{"formula": "NiAs–Ge (110) interface", "xc": "r2SCAN with HSE06 band edges", "remark": "this method failed its lab check", "barrier height Φ_Bn [eV]": 0.58, "barrier height Φ_Bp [eV]": 0.07}
{"formula": "In (101) coating on CaTiO₃ (001)", "xc": "r2SCAN+rVV10 with HSE06 band edges", "barrier height Φ_Bn [eV]": 0.03}
{"formula": "LaTe–diamond (111) interface", "xc": "r2SCAN with HSE06 band edges", "remark": "this method failed its lab check", "barrier height Φ_Bn [eV]": 3.76, "barrier height Φ_Bp [eV]": 1.53}
{"formula": "I4/mmm Gd2BiO2(001) on I41/amd In2S3(001)", "xc": "r2SCAN+rVV10 with HSE06 band edges", "remark": "this method failed a lab check: a barrier's change between two metals on one substrate; 4f levels left out", "barrier height Φ_Bn [eV]": -0.15, "barrier height Φ_Bp [eV]": 2.08}